Calculated properties

1. BVO4 in I-4, at 4 GPa: MS2 conduction-band effective mass 3.12 m₀